Relaxed structures from a DFT study of As substituting for Si at the Σ3 (112)[1-10] symmetric tilt grain boundary in diamond-cubic Si

They can include metastable forms and reference structures, such as a clean host or a free molecule. Learned potentials proposed many of the starting structures, and made any amorphous part.

A periodic cell (AsSi223, net moment 1 μB), relaxed in r2SCAN:
224
Lattice="11.549 9.4297 0 -3.8497 9.4297 0 0 0 31.8957" pbc="T T T"
Si -2.781 10.247 0.084
Si 0.857 10.244 0.082
Si 4.915 10.247 0.081
Si 8.555 10.244 0.079
Si 2.884 11.463 0.441
Si 10.584 11.462 0.442
Si -0.961 11.699 0.494
Si 6.737 11.698 0.492
Si 0.892 6.317 1.679
Si 4.875 6.318 1.674
Si -2.188 8.613 1.717
Si 0.265 8.614 1.726
Si 5.506 8.612 1.713
Si 7.957 8.613 1.718
Si 4.74 15.748 1.676
Si 8.726 15.748 1.675
Si -0.969 2.992 2.668
Si 2.886 3.178 2.69
Si 2.885 5.576 2.734
Si 2.881 12.422 2.667
Si 6.735 12.608 2.687
Si 6.734 15.006 2.731
Si -0.968 5.373 2.774
Si 2.881 14.803 2.773
Si 0.985 2.333 3.808
Si 0.933 11.763 3.822
Si 4.835 11.763 3.808
Si 8.63 11.762 3.818
Si -2.815 9.408 3.858
Si 0.875 9.407 3.882
Si 4.886 9.408 3.855
Si 8.569 9.406 3.87
Si 2.893 8.634 4.897
Si 6.731 18.062 4.881
Si -0.971 6.223 4.989
Si 6.728 6.223 4.987
Si 2.886 6.277 4.976
Si 6.734 15.707 4.971
Si -0.982 8.593 5.077
Si 6.717 8.592 5.074
Si 0.962 3.119 6.018
Si 0.954 12.544 6.038
Si 4.812 12.549 6.018
Si 8.652 12.542 6.034
Si 0.967 5.471 6.086
Si 4.799 5.468 6.099
Si 4.816 14.901 6.084
Si 8.645 14.897 6.096
Si 10.589 9.404 7.138
Si -0.976 11.753 7.132
Si 2.894 11.77 7.124
Si 6.723 11.753 7.131
Si 10.59 11.762 7.116
Si 2.906 9.41 7.16
Si -0.99 9.393 7.279
Si 6.71 9.393 7.275
Si 4.803 6.247 8.328
Si 0.964 6.258 8.308
Si 0.983 8.607 8.283
Si 8.678 8.608 8.284
Si 4.814 15.688 8.306
Si 8.649 15.674 8.324
Si -2.932 8.594 8.357
Si 4.784 8.596 8.386
Si -0.954 3.118 9.323
Si 2.868 3.124 9.336
Si 2.901 12.558 9.332
Si 6.718 12.551 9.336
Si -0.959 5.484 9.431
Si 2.894 14.925 9.441
Si 6.722 14.916 9.449
Si 2.875 5.488 9.451
Si 0.955 2.268 10.4
Si 0.963 11.741 10.357
Si 4.807 11.7 10.41
Si 8.66 11.739 10.359
Si 0.979 9.4 10.489
Si 8.669 9.397 10.495
Si -2.931 9.365 10.606
Si 4.796 9.367 10.653
Si -0.929 8.627 11.624
Si -0.939 6.279 11.671
Si 2.853 6.29 11.695
Si 6.769 6.298 11.685
Si 6.704 15.731 11.686
Si 2.81 8.657 11.778
Si 6.807 8.661 11.752
Si 10.509 8.663 11.77
Si 0.982 12.621 12.486
Si 8.663 12.627 12.488
Si 0.954 2.994 12.59
Si 4.826 12.449 12.59
Si 0.96 5.359 12.73
Si 4.814 5.514 12.715
Si 4.815 14.805 12.731
Si 8.656 14.946 12.709
Si 2.97 2.484 13.711
Si 2.831 11.879 13.722
Si 6.819 11.866 13.718
Si 10.505 11.861 13.721
As -0.277 9.555 13.917
Si 2.276 9.59 13.941
Si 7.425 9.573 13.915
Si 9.892 9.573 13.921
Si 0.957 5.284 15.069
Si 4.816 5.438 15.067
Si 4.815 14.719 15.07
Si 8.665 14.868 15.06
Si -1.01 4.034 15.475
Si 2.933 4.045 15.488
Si 2.846 13.472 15.48
Si 6.784 13.467 15.474
Si 2.793 8.617 16.049
Si 6.844 8.619 16.032
Si 10.476 8.619 16.034
Si -0.862 8.61 16.127
Si 0.97 7.161 16.445
Si 8.66 7.162 16.447
Si -2.9 7.392 16.4
Si 4.822 7.393 16.405
Si -1.032 3.114 17.629
Si 2.952 3.121 17.643
Si 2.822 12.545 17.63
Si 6.805 12.545 17.629
Si 7.432 10.247 17.681
Si 9.886 10.248 17.673
Si -0.26 10.259 17.715
Si 2.19 10.252 17.678
Si 0.962 6.255 18.646
Si 4.821 6.435 18.63
Si 4.811 15.684 18.644
Si 8.661 15.866 18.628
Si 0.955 3.856 18.694
Si 4.818 4.058 18.735
Si 4.813 13.286 18.689
Si 8.663 13.487 18.73
Si -0.936 7.103 19.776
Si 2.865 7.097 19.765
Si 6.768 7.099 19.781
Si 2.811 9.452 19.819
Si 6.821 9.455 19.838
Si 10.509 9.454 19.817
Si 6.709 16.528 19.768
Si -0.883 9.46 19.861
Si 0.949 0.8 20.869
Si 0.957 3.156 20.935
Si 4.806 10.228 20.859
Si 0.968 12.636 20.948
Si 4.81 12.584 20.931
Si 8.666 12.638 20.944
Si 0.982 10.267 21.043
Si 8.677 10.268 21.035
Si 2.878 3.96 22.042
Si -0.958 6.32 21.993
Si 2.884 6.312 21.976
Si 6.743 6.319 21.997
Si 6.728 13.391 22.041
Si 6.732 15.743 21.977
Si -0.955 3.966 22.057
Si 2.898 13.394 22.056
Si 0.972 7.107 23.089
Si 4.803 7.092 23.082
Si 8.672 7.108 23.092
Si -2.911 9.453 23.129
Si 4.791 9.452 23.124
Si 8.651 16.522 23.081
Si 0.985 9.466 23.242
Si 8.682 9.467 23.236
Si -0.986 10.252 24.247
Si 6.713 10.253 24.246
Si -0.958 3.186 24.285
Si 2.88 3.172 24.263
Si 2.911 10.265 24.349
Si 10.607 10.266 24.349
Si 2.893 12.615 24.285
Si 6.73 12.603 24.262
Si 0.976 6.308 25.292
Si 4.795 6.303 25.288
Si 4.826 15.738 25.294
Si 8.645 15.733 25.288
Si 0.971 3.943 25.406
Si 4.801 3.936 25.396
Si 4.821 13.373 25.407
Si 8.65 13.366 25.397
Si -0.966 7.12 26.314
Si 6.733 7.12 26.314
Si 2.888 7.16 26.363
Si 6.738 16.591 26.363
Si -0.981 9.462 26.454
Si 6.718 9.462 26.453
Si 2.896 9.492 26.611
Si 10.593 9.492 26.611
Si 0.993 3.133 27.645
Si 0.928 12.562 27.638
Si 4.843 12.563 27.645
Si 8.627 12.562 27.639
Si -2.819 10.199 27.731
Si 0.885 10.198 27.706
Si 4.881 10.199 27.731
Si 8.583 10.198 27.706
Si -0.965 6.234 28.441
Si 6.734 6.234 28.441
Si 2.886 6.424 28.546
Si 6.736 15.854 28.547
Si -0.965 3.915 28.661
Si 2.886 4.065 28.683
Si 2.884 13.345 28.66
Si 6.736 13.495 28.683
Si -2.811 6.997 29.668
Si 0.884 6.996 29.666
Si 4.888 6.997 29.668
Si 4.733 16.426 29.666
Si -2.194 9.285 29.875
Si 0.27 9.285 29.866
Si 5.505 9.284 29.874
Si 7.969 9.286 29.865
Si -0.964 3.993 31.01
Si 2.886 4.147 31.019
Si 2.885 13.423 31.009
Si 6.735 13.577 31.019
Si 0.915 5.395 31.421
Si 4.856 5.394 31.42
Si 4.764 14.824 31.42
Si 8.706 14.823 31.42

A periodic cell (AsSi223, net moment 0.3 μB), relaxed in r2SCAN:
224
Lattice="11.549 9.4297 0 -3.8497 9.4297 0 0 0 31.8957" pbc="T T T"
Si -2.778 10.253 0.082
Si 0.859 10.25 0.081
Si 4.921 10.254 0.083
Si 8.558 10.251 0.081
Si 2.888 11.47 0.44
Si 10.587 11.47 0.44
Si -0.958 11.706 0.492
Si 6.741 11.706 0.492
Si 0.895 6.322 1.677
Si 4.88 6.323 1.674
Si -2.187 8.618 1.717
Si 0.268 8.62 1.727
Si 5.512 8.618 1.717
Si 7.967 8.62 1.727
Si 4.744 15.752 1.678
Si 8.73 15.753 1.674
Si -0.966 2.996 2.667
Si 2.889 3.182 2.689
Si 2.889 5.581 2.734
Si 2.884 12.425 2.668
Si 6.739 12.612 2.69
Si 6.739 15.011 2.734
Si -0.965 5.376 2.773
Si 2.885 14.806 2.774
Si 0.988 2.336 3.809
Si 0.935 11.765 3.823
Si 4.838 11.766 3.809
Si 8.634 11.765 3.822
Si -2.811 9.411 3.861
Si 0.878 9.409 3.884
Si 4.889 9.411 3.861
Si 8.577 9.409 3.884
Si 2.894 8.636 4.903
Si 6.743 18.065 4.903
Si -0.968 6.223 4.989
Si 6.731 6.223 4.99
Si 2.889 6.279 4.977
Si 6.739 15.708 4.977
Si -0.979 8.593 5.079
Si 6.721 8.593 5.08
Si 0.965 3.118 6.02
Si 0.956 12.543 6.04
Si 4.815 12.548 6.021
Si 8.656 12.542 6.04
Si 0.97 5.471 6.087
Si 4.801 5.468 6.102
Si 4.82 14.9 6.087
Si 8.65 14.897 6.101
Si -0.954 2.338 7.127
Si -0.975 11.751 7.134
Si 2.895 11.768 7.127
Si 6.725 11.751 7.135
Si 2.906 9.407 7.17
Si 10.605 9.407 7.169
Si -0.985 9.391 7.281
Si 6.715 9.391 7.282
Si 4.805 6.244 8.332
Si 0.967 6.255 8.309
Si 0.983 8.605 8.292
Si 8.683 8.604 8.293
Si 4.817 15.684 8.31
Si 8.653 15.673 8.332
Si -2.912 8.593 8.392
Si 4.788 8.594 8.393
Si -0.949 3.122 9.335
Si 2.869 3.117 9.338
Si 6.72 12.547 9.339
Si 2.9 12.552 9.336
Si -0.954 5.49 9.443
Si 2.896 14.919 9.445
Si 2.875 5.482 9.453
Si 6.724 14.912 9.454
Si 0.958 2.265 10.411
Si 0.962 11.735 10.361
Si 4.808 11.698 10.412
Si 8.663 11.734 10.361
Si 0.976 9.392 10.501
Si 8.677 9.392 10.503
Si -2.899 9.362 10.656
Si 4.799 9.364 10.659
Si -0.932 6.29 11.687
Si 2.851 6.289 11.694
Si 6.766 6.289 11.69
Si 6.703 15.717 11.696
Si -0.89 8.654 11.753
Si 2.814 8.653 11.778
Si 6.81 8.653 11.754
Si 10.515 8.652 11.779
Si 0.957 12.617 12.489
Si 8.66 12.613 12.491
Si 0.958 2.996 12.596
Si 4.806 12.427 12.6
Si 0.958 5.357 12.734
Si 4.809 5.506 12.71
Si 4.808 14.79 12.74
Si 8.661 14.934 12.711
Si 2.96 2.424 13.717
Si 2.802 11.85 13.716
Si 6.81 11.851 13.716
Si 10.506 11.852 13.722
Si -0.278 9.564 13.915
Si 2.187 9.564 13.923
Si 7.425 9.56 13.917
Si 9.89 9.562 13.926
Si 0.959 5.274 15.071
Si 4.807 5.424 15.06
Si 4.808 14.682 15.082
Si 8.66 14.852 15.06
Si -1.01 4.025 15.474
Si 2.928 4.022 15.474
Si 2.831 13.448 15.472
Si 6.785 13.446 15.473
Si -0.861 8.605 16.028
Si 2.772 8.604 16.029
Si 6.822 8.614 16.036
Si 10.494 8.613 16.04
Si 0.955 7.149 16.444
Si 8.658 7.174 16.396
Si -2.882 7.381 16.386
Si 4.802 7.384 16.388
Si -1.029 3.111 17.627
Si 2.947 3.1 17.628
Si 2.802 12.521 17.617
Si 6.807 12.521 17.62
Si -0.278 10.232 17.679
Si 2.173 10.228 17.667
Si 7.442 10.229 17.68
Si 9.889 10.242 17.67
Si 0.959 6.246 18.64
Si 4.806 6.421 18.607
Si 8.668 15.853 18.608
Si 0.958 3.852 18.688
Si 4.806 4.042 18.728
Si 4.8 13.182 18.681
Si 8.657 13.475 18.728
As 4.812 15.683 18.656
Si -0.938 7.094 19.775
Si 2.861 7.097 19.764
Si 6.707 7.131 19.803
Si -0.883 9.449 19.838
Si 2.809 9.45 19.809
Si 6.824 9.471 19.838
Si 10.513 9.482 19.818
Si 6.765 16.574 19.794
Si 4.799 10.232 20.85
Si 0.963 0.807 20.865
Si 0.964 3.161 20.932
Si 0.962 12.632 20.943
Si 4.808 12.586 20.949
Si 8.667 12.642 20.947
Si 0.975 10.264 21.029
Si 8.678 10.276 21.04
Si 2.879 3.967 22.041
Si -0.957 6.317 21.991
Si 2.885 6.315 21.973
Si 6.745 6.313 22.003
Si 6.729 13.397 22.042
Si 6.729 15.742 21.985
Si -0.951 3.966 22.054
Si 2.89 13.393 22.054
Si -2.893 7.101 23.073
Si 0.972 7.113 23.083
Si 4.799 7.104 23.072
Si 8.67 7.117 23.089
Si -2.906 9.459 23.125
Si 4.795 9.463 23.119
Si 0.984 9.471 23.232
Si 8.684 9.477 23.239
Si -0.983 10.261 24.242
Si 6.714 10.266 24.243
Si -0.956 3.191 24.282
Si 2.883 3.18 24.261
Si 2.91 10.272 24.34
Si 10.611 10.274 24.346
Si 2.895 12.62 24.283
Si 6.732 12.613 24.263
Si 0.979 6.315 25.286
Si 4.8 6.314 25.281
Si 4.828 15.746 25.292
Si 8.647 15.744 25.283
Si 4.803 3.947 25.391
Si 0.973 3.952 25.402
Si 4.822 13.383 25.402
Si 8.654 13.377 25.392
Si -0.963 7.131 26.307
Si 6.735 7.133 26.31
Si 2.891 7.17 26.354
Si 6.74 16.601 26.359
Si -0.976 9.472 26.451
Si 6.721 9.474 26.451
Si 2.899 9.501 26.604
Si 10.597 9.501 26.608
Si 0.996 3.143 27.641
Si 0.932 12.573 27.634
Si 4.845 12.573 27.641
Si 8.63 12.573 27.635
Si -2.815 10.209 27.726
Si 0.888 10.21 27.701
Si 4.882 10.209 27.727
Si 8.586 10.209 27.702
Si -0.962 6.244 28.435
Si 6.738 6.245 28.437
Si 2.89 6.434 28.54
Si 6.739 15.864 28.543
Si -0.962 3.926 28.657
Si 2.889 4.074 28.678
Si 2.887 13.356 28.657
Si 6.738 13.504 28.679
Si -2.808 7.006 29.664
Si 0.887 7.006 29.661
Si 4.89 7.006 29.664
Si 4.736 16.436 29.663
Si -2.191 9.294 29.871
Si 0.273 9.295 29.862
Si 5.508 9.294 29.871
Si 7.972 9.295 29.863
Si -0.962 4.002 31.007
Si 2.888 4.155 31.015
Si 2.888 13.432 31.007
Si 6.738 13.585 31.016
Si 0.917 5.404 31.417
Si 4.859 5.402 31.417
Si 4.766 14.833 31.418
Si 8.709 14.832 31.417

A periodic cell (AsSi223, net moment 1 μB), relaxed in r2SCAN:
224
Lattice="11.549 9.4297 0 -3.8497 9.4297 0 0 0 31.8957" pbc="T T T"
Si -2.782 10.246 0.083
Si 0.856 10.243 0.081
Si 4.918 10.246 0.083
Si 8.556 10.243 0.081
Si 2.885 11.461 0.441
Si 10.585 11.462 0.441
Si -0.962 11.698 0.493
Si 6.739 11.698 0.493
Si 0.892 6.317 1.677
Si 4.877 6.317 1.674
Si -2.191 8.613 1.718
Si 0.263 8.614 1.726
Si 5.51 8.612 1.717
Si 7.964 8.614 1.726
Si 4.742 15.746 1.678
Si 8.727 15.748 1.674
Si -0.968 2.992 2.668
Si 2.886 3.178 2.689
Si 2.886 5.577 2.733
Si 2.881 12.421 2.667
Si 6.736 12.608 2.689
Si 6.736 15.007 2.734
Si -0.968 5.372 2.774
Si 2.882 14.801 2.773
Si 0.985 2.334 3.809
Si 0.932 11.763 3.821
Si 4.835 11.763 3.808
Si 8.632 11.762 3.822
Si -2.814 9.408 3.861
Si 0.873 9.407 3.881
Si 4.884 9.408 3.857
Si 8.573 9.406 3.883
Si 2.889 8.635 4.898
Si 6.74 18.064 4.903
Si -0.971 6.222 4.989
Si 6.728 6.222 4.988
Si 2.885 6.278 4.974
Si 6.736 15.708 4.976
Si -0.982 8.592 5.079
Si 6.715 8.592 5.075
Si 0.962 3.119 6.02
Si 0.953 12.544 6.037
Si 4.811 12.549 6.018
Si 8.653 12.543 6.038
Si 0.967 5.471 6.086
Si 4.797 5.469 6.098
Si 4.817 14.901 6.086
Si 8.648 14.898 6.1
Si -0.976 11.754 7.133
Si 2.891 11.77 7.124
Si 6.721 11.753 7.131
Si 10.591 11.77 7.127
Si 2.899 9.41 7.162
Si 10.6 9.409 7.168
Si -0.988 9.394 7.28
Si 6.708 9.394 7.274
Si 4.801 6.249 8.326
Si 0.965 6.259 8.307
Si 0.98 8.609 8.291
Si 8.674 8.608 8.286
Si 4.814 15.689 8.307
Si 8.652 15.677 8.328
Si -2.916 8.596 8.39
Si 4.779 8.599 8.383
Si -0.952 3.128 9.334
Si 2.871 3.124 9.335
Si 2.897 12.559 9.331
Si 6.718 12.553 9.334
Si -0.956 5.495 9.442
Si 2.892 14.926 9.438
Si 6.724 14.916 9.449
Si 2.874 5.49 9.451
Si 0.959 2.272 10.405
Si 0.962 11.743 10.361
Si 4.804 11.704 10.406
Si 8.659 11.742 10.361
Si 0.973 9.401 10.5
Si 8.664 9.4 10.496
Si 4.788 9.371 10.644
Si -2.9 9.371 10.653
Si -0.93 6.298 11.685
Si 2.851 6.3 11.691
Si 6.758 6.301 11.679
Si 6.791 8.663 11.738
Si 6.704 15.724 11.688
Si -0.891 8.662 11.753
Si 2.811 8.664 11.777
Si 10.506 8.656 11.76
Si 0.958 12.627 12.491
Si 8.656 12.628 12.488
Si 0.964 3.005 12.588
Si 4.801 12.446 12.589
Si 0.961 5.365 12.732
Si 4.807 5.516 12.709
Si 4.804 14.805 12.722
Si 8.663 14.949 12.71
Si 2.962 2.433 13.719
Si 2.807 11.872 13.72
Si 6.8 11.881 13.712
Si 10.511 11.867 13.706
Si 9.815 9.617 13.844
Si -0.272 9.572 13.916
Si 2.195 9.579 13.927
Si 7.386 9.587 13.893
Si 0.967 5.284 15.069
Si 4.813 5.441 15.06
Si 4.823 14.729 15.059
Si 8.678 14.84 15.059
Si -0.993 4.018 15.47
Si 2.937 4.035 15.474
Si 2.847 13.48 15.474
Si 6.783 13.469 15.476
Si -0.838 8.614 16.036
Si 2.787 8.618 16.033
Si 6.836 8.639 16.024
As 10.514 8.644 16.015
Si 0.973 7.158 16.447
Si 8.638 7.169 16.441
Si -2.785 7.304 16.437
Si 4.816 7.399 16.393
Si -1.025 3.121 17.628
Si 2.958 3.114 17.629
Si 2.821 12.55 17.623
Si 6.797 12.556 17.633
Si -0.262 10.247 17.683
Si 2.193 10.251 17.669
Si 7.399 10.258 17.69
Si 9.831 10.29 17.717
Si 0.967 6.251 18.642
Si 4.82 6.439 18.619
Si 4.818 15.694 18.642
Si 8.693 15.84 18.646
Si 0.966 3.853 18.69
Si 4.815 4.06 18.727
Si 4.808 13.294 18.686
Si 8.664 13.47 18.74
Si -0.919 7.096 19.79
Si 2.867 7.098 19.761
Si 6.766 7.103 19.774
Si 10.513 9.449 19.815
Si -0.876 9.452 19.838
Si 2.811 9.454 19.813
Si 6.809 9.455 19.846
Si 6.727 16.524 19.759
Si 0.958 0.798 20.854
Si 0.961 3.153 20.931
Si 4.799 10.229 20.862
Si 0.969 12.638 20.942
Si 4.81 12.588 20.929
Si 8.666 12.623 20.948
Si 0.979 10.268 21.033
Si 8.676 10.258 21.033
Si 2.881 3.96 22.039
Si -0.951 6.315 22.002
Si 2.887 6.312 21.972
Si 6.745 6.318 21.99
Si 6.73 13.387 22.041
Si 6.735 15.736 21.973
Si -0.952 3.959 22.054
Si 2.898 13.394 22.054
Si -2.895 7.089 23.078
Si 0.978 7.104 23.092
Si 4.805 7.093 23.077
Si 8.675 7.102 23.087
Si -2.908 9.449 23.119
Si 4.789 9.453 23.125
Si 0.984 9.465 23.234
Si 8.68 9.459 23.236
Si 6.714 10.25 24.245
Si -0.986 10.251 24.242
Si -0.956 3.181 24.282
Si 2.881 3.171 24.26
Si 2.908 10.264 24.348
Si 10.608 10.261 24.342
Si 2.893 12.613 24.282
Si 6.73 12.599 24.261
Si 0.98 6.305 25.294
Si 4.797 6.303 25.285
Si 4.827 15.734 25.29
Si 8.646 15.731 25.285
Si 0.972 3.94 25.404
Si 4.801 3.935 25.394
Si 4.821 13.369 25.405
Si 8.651 13.363 25.393
Si -0.965 7.118 26.311
Si 6.734 7.117 26.312
Si 2.89 7.159 26.363
Si 6.738 16.587 26.36
Si -0.98 9.46 26.451
Si 6.719 9.459 26.452
Si 2.895 9.49 26.61
Si 10.595 9.489 26.606
Si 0.994 3.131 27.643
Si 0.929 12.561 27.637
Si 4.843 12.56 27.644
Si 8.628 12.56 27.636
Si -2.818 10.197 27.728
Si 0.884 10.197 27.704
Si 4.881 10.196 27.73
Si 8.584 10.196 27.703
Si -0.964 6.233 28.439
Si 6.735 6.232 28.44
Si 2.888 6.423 28.547
Si 6.737 15.852 28.545
Si -0.965 3.914 28.659
Si 2.887 4.063 28.681
Si 2.885 13.343 28.66
Si 6.737 13.492 28.681
Si -2.811 6.995 29.666
Si 0.884 6.995 29.665
Si 4.89 6.995 29.668
Si 4.734 16.424 29.665
Si -2.195 9.283 29.873
Si 0.269 9.284 29.865
Si 5.506 9.283 29.874
Si 7.97 9.284 29.865
Si -0.964 3.993 31.009
Si 2.887 4.146 31.018
Si 2.886 13.421 31.01
Si 6.736 13.575 31.018
Si 0.915 5.394 31.42
Si 4.857 5.392 31.42
Si 4.765 14.823 31.42
Si 8.707 14.823 31.419

A periodic cell (AsSi223, net moment 0.3 μB), relaxed in r2SCAN:
224
Lattice="11.549 9.4297 0 -3.8497 9.4297 0 0 0 31.8957" pbc="T T T"
Si -2.777 10.248 0.083
Si 0.862 10.245 0.081
Si 4.922 10.248 0.083
Si 8.56 10.245 0.081
Si 2.89 11.465 0.441
Si 10.589 11.464 0.441
Si -0.956 11.701 0.493
Si 6.742 11.701 0.493
Si 0.897 6.318 1.678
Si 4.882 6.319 1.674
Si -2.183 8.614 1.717
Si 0.271 8.616 1.726
Si 5.515 8.614 1.717
Si 7.969 8.616 1.726
Si 4.747 15.748 1.678
Si 8.732 15.749 1.674
Si -0.963 2.993 2.667
Si 2.892 3.179 2.689
Si 2.891 5.577 2.733
Si 2.887 12.423 2.668
Si 6.741 12.609 2.689
Si 6.741 15.008 2.733
Si -0.962 5.373 2.773
Si 2.888 14.803 2.773
Si 0.991 2.334 3.808
Si 0.938 11.763 3.821
Si 4.84 11.764 3.809
Si 8.637 11.763 3.821
Si -2.807 9.408 3.859
Si 0.881 9.407 3.882
Si 4.892 9.408 3.861
Si 8.58 9.407 3.882
Si 2.897 8.634 4.901
Si 6.747 18.064 4.899
Si -0.965 6.222 4.988
Si 6.734 6.222 4.988
Si 2.892 6.277 4.975
Si 6.741 15.707 4.976
Si -0.975 8.592 5.077
Si 6.724 8.592 5.078
Si 0.968 3.118 6.019
Si 0.959 12.542 6.038
Si 4.818 12.548 6.019
Si 8.658 12.543 6.037
Si 0.973 5.47 6.085
Si 4.804 5.467 6.098
Si 4.822 14.899 6.086
Si 8.653 14.897 6.099
Si -0.952 2.338 7.124
Si -0.971 11.752 7.132
Si 2.898 11.767 7.124
Si 6.729 11.751 7.133
Si 2.908 9.407 7.166
Si 10.61 9.408 7.163
Si -0.98 9.392 7.277
Si 6.72 9.392 7.28
Si 4.806 6.244 8.327
Si 0.969 6.256 8.306
Si 0.987 8.606 8.29
Si 8.69 8.605 8.288
Si 4.819 15.685 8.307
Si 8.656 15.675 8.328
Si -2.907 8.595 8.386
Si 4.791 8.594 8.387
Si -0.948 3.124 9.331
Si 2.873 3.12 9.336
Si 2.902 12.553 9.332
Si 6.723 12.55 9.336
Si -0.953 5.49 9.439
Si 2.877 5.485 9.448
Si 2.896 14.919 9.437
Si 6.728 14.915 9.449
Si 0.96 2.268 10.404
Si 0.965 11.736 10.359
Si 4.811 11.699 10.407
Si 8.664 11.738 10.361
Si 0.98 9.395 10.499
Si 8.684 9.396 10.497
Si -2.892 9.365 10.649
Si 4.799 9.368 10.65
Si -0.931 6.292 11.682
Si 2.852 6.293 11.688
Si 6.763 6.287 11.682
Si -0.885 8.655 11.749
Si 6.811 8.652 11.733
Si 6.706 15.723 11.689
Si 2.818 8.655 11.775
Si 10.525 8.655 11.768
Si 0.958 12.616 12.489
Si 8.664 12.623 12.489
Si 0.963 3.004 12.588
Si 4.805 12.431 12.592
Si 0.961 5.363 12.729
Si 4.806 5.506 12.705
Si 4.808 14.793 12.724
Si 8.662 14.944 12.708
Si 2.956 2.416 13.711
Si 2.806 11.855 13.716
Si 6.81 11.873 13.713
Si 10.515 11.874 13.717
Si 7.477 9.609 13.838
Si -0.276 9.561 13.912
Si 2.19 9.565 13.92
Si 9.917 9.582 13.909
Si 0.961 5.282 15.067
Si 4.795 5.399 15.053
Si 4.791 14.711 15.06
Si 8.656 14.87 15.059
Si -1.012 4.042 15.471
Si 2.915 4.007 15.472
Si 2.832 13.45 15.477
Si 6.776 13.475 15.475
Si -0.865 8.613 16.031
Si 2.762 8.61 16.035
As 6.809 8.629 16.022
Si 10.474 8.63 16.028
Si 8.681 7.147 16.443
Si 0.951 7.152 16.448
Si 4.719 7.305 16.42
Si -2.896 7.396 16.394
Si -1.029 3.125 17.625
Si 2.946 3.104 17.632
Si 2.812 12.537 17.632
Si 6.795 12.568 17.634
Si -0.274 10.239 17.681
Si 2.18 10.243 17.677
Si 7.466 10.298 17.733
Si 9.903 10.258 17.678
Si 0.955 6.251 18.646
Si 4.791 6.415 18.643
Si 4.797 15.687 18.644
Si 8.659 15.871 18.621
Si 0.959 3.854 18.691
Si 4.806 4.043 18.733
Si 4.795 13.29 18.688
Si 8.662 13.492 18.729
Si -0.941 7.098 19.777
Si 2.847 7.098 19.775
Si 6.748 7.102 19.774
Si -0.881 9.452 19.84
Si 2.804 9.452 19.819
Si 6.811 9.459 19.846
Si 10.513 9.452 19.82
Si 6.705 16.53 19.761
Si 0.955 0.796 20.861
Si 0.956 3.153 20.933
Si 4.796 10.234 20.857
Si 0.963 12.633 20.948
Si 4.804 12.589 20.929
Si 8.664 12.639 20.941
Si 0.972 10.266 21.037
Si 8.675 10.27 21.029
Si 2.875 3.96 22.042
Si -0.961 6.318 21.993
Si 2.877 6.312 21.982
Si 6.738 6.319 21.995
Si 6.726 13.392 22.038
Si 6.729 15.744 21.971
Si -0.956 3.965 22.056
Si 2.892 13.396 22.053
Si 0.966 7.107 23.091
Si 4.799 7.095 23.079
Si 8.668 7.11 23.085
Si -2.909 9.453 23.125
Si 4.79 9.455 23.121
Si 8.648 16.522 23.078
Si 0.98 9.466 23.238
Si 8.683 9.469 23.232
Si -0.987 10.255 24.247
Si 6.714 10.255 24.242
Si -0.957 3.187 24.283
Si 2.879 3.174 24.263
Si 2.908 10.267 24.344
Si 10.608 10.268 24.345
Si 2.892 12.617 24.281
Si 6.73 12.605 24.259
Si 0.975 6.309 25.293
Si 4.796 6.306 25.286
Si 4.825 15.741 25.288
Si 8.645 15.735 25.286
Si 0.97 3.944 25.406
Si 4.801 3.939 25.393
Si 4.821 13.376 25.402
Si 8.65 13.368 25.394
Si -0.967 7.122 26.314
Si 6.734 7.123 26.311
Si 2.888 7.163 26.361
Si 6.737 16.592 26.36
Si -0.979 9.464 26.454
Si 6.72 9.465 26.45
Si 2.897 9.494 26.607
Si 10.596 9.494 26.608
Si 0.994 3.135 27.644
Si 0.93 12.565 27.636
Si 4.844 12.566 27.642
Si 8.629 12.565 27.636
Si -2.818 10.201 27.73
Si 0.886 10.2 27.704
Si 4.882 10.202 27.727
Si 8.585 10.201 27.703
Si -0.963 6.236 28.44
Si 6.737 6.237 28.439
Si 2.889 6.426 28.545
Si 6.739 15.857 28.545
Si -0.964 3.917 28.659
Si 2.888 4.067 28.681
Si 2.887 13.348 28.658
Si 6.738 13.497 28.68
Si -2.809 6.999 29.668
Si 0.886 6.998 29.665
Si 4.891 6.999 29.666
Si 4.736 16.428 29.664
Si -2.191 9.287 29.874
Si 0.274 9.287 29.865
Si 5.508 9.288 29.873
Si 7.972 9.288 29.864
Si -0.961 3.995 31.009
Si 2.89 4.149 31.018
Si 2.889 13.425 31.008
Si 6.739 13.578 31.017
Si 0.918 5.397 31.42
Si 4.86 5.396 31.418
Si 4.768 14.827 31.419
Si 8.71 14.825 31.419
